Calculated properties

Q: What does LDA give for YTaSe4 [P-6m2, no. 187]?
A: The density of states within about 0.2 eV of the Fermi level is 1.098 states/eV per atom.

Task: estimate the PBE result for HfTiO4 [Pmn21, no. 31].
Answer: longest distance from Hf to its first shell of neighbours 2.119 Å